First-principles data

At the MACE-MPA-0 (machine-learned potential) level, Al2B2N3Sb (Amm2) (remark: doubtful: it relaxed to a cell whose proportions differ from the given one's by over 8%) shows a formation energy from the elements of -0.4 eV per atom.
At the r²SCAN level, a 2D sheet of ReSSe (lattice fixed to that of VSSe) shows a calculated band gap E_g of 0.0 eV.